Task: estimate the MACE-MPA-0 (machine-learned potential) result for the (11-20) surface of PbSiC2 in R3m (8.5 Å film).
Answer: surface formation energy 0.73 J/m2

In experiments on SnS2 (P-3m1), the electron affinity is 4.2 eV.
Q: What does PBE+D3(BJ) give for a sheet of 2H-tin(IV) sulfide in P3̄m1, no. 164 (1L nanosheet)?
A: The electron affinity (EA) is 5.17 eV.

Task: estimate the r²SCAN result for a silver atom occupying a zinc lattice site in zinc tin antimonide (ZnSnSb₂) in I4̄2d, no. 122 (1 out of 8).
Answer: lattice constant a 6.308 Å, lattice parameter c 12.75 Å, mean dopant-site bond length (CN = 4) 2.692 Å and relative variation of the volume per atom 0.365 %

Q: What does GGA-PBE give for the Cu₂Ni (010) surface in Immm, no. 71 (3.6 Å slab)?
A: The average distance from each atom to its closest neighbor is 2.452 Å, the vertical distance between the film's topmost and bottommost nuclei is 1.836 Å and the shortest interatomic contact is 2.452 Å.

Q: What does r²SCAN give for a neutral zirconium-on-hafnium antisite in ZrHfC₂ in R3̄m, no. 166 (28-atom supercell, referenced to the pure elements)?
A: The E_f is 0.16 eV.

Task: estimate the rev-vdW-DF2 result for the Zn₃Hg₂S₅ (112̄0) surface in R3m, no. 160 (5.9 Å slab) (remark: doubtful: it includes the strain energy of another functional's geometry).
Answer: surface formation energy 0.43 J/m2

Task: estimate the HSE06@PBE result for a (112̄0) slab of magnesium silicon nitride (MgSiN₂) in R3m, no. 160 (9.2 Å slab).
Answer: ionization potential (IP) 5.62 eV

Q: What does LDA give for the Al₃Ga₂As₅ (112̄0) surface in R3m, no. 160 (4.1 Å slab)?
A: The ionization potential (IP) is 5.54 eV.